Compound  Functional  Energy difference for the hop (final minus initial) [eV]
O hopping along O-Si⁴⁺-O at a Si(001)/SiO2 interface, model B (around 12: Si-O-Si 138° and 133°) at +2.0% strain  r²SCAN (VASP, on a learned potential's structure, repeats: 2x2x1)  -0.470